Simulation summary

- Ga$_{2}$InMg$_{9}$ in P4/mmm: r²SCAN+rVV10 density of states within about 0.4 eV of the Fermi level 0.373 states/eV per atom
- MoTiSi$_{4}$C$_{6}$ in Pmm2: WC density of states within about 0.4 eV of the Fermi level 0.243 states/eV per atom
- Ti$_{2}$Hf$_{2}$AsSb in I4mm: DFT (r2SCAN) density of states within about 0.4 eV of the Fermi level 0.567 states/eV per atom, highest zone-centre vibration of the computed cell 334.9 cm⁻¹
- HfCrAs$_{2}$ in P$\bar{3}$m1, (0001) in-plane biaxial strain of +2%: DFT (PBEsol) density of states within about 0.4 eV of the Fermi level 0.497 states/eV per atom, highest zone-centre vibration of the computed cell 257.3 cm⁻¹, largest spin moment on one atom 2.555 μB, energy relative to the unstrained cell 7.063 meV/atom, mean in-plane stress, positive in tension 3.096 GPa
- In$_{3}$Ru$_{6}$Ta$_{2}$Zr in Cmmm: r²SCAN+SOC density of states within about 0.4 eV of the Fermi level 0.199 states/eV per atom, energy of mixing from TaRu2In and ZrRu2In in the P4/mmm structure -23.98 meV/atom
- WPd4 in I4/m: rVV10 density of states within about 0.4 eV of the Fermi level 0.701 states/eV per atom
- Pt$_{4}$V$_{3}$Hf in I4mm: OFR2 density of states within about 0.4 eV of the Fermi level 0.824 states/eV per atom
- Lu$_{6}$P$_{3}$TeSe$_{2}$ in C2/m: DFT (r2SCAN) density of states within about 0.4 eV of the Fermi level 0.302 states/eV per atom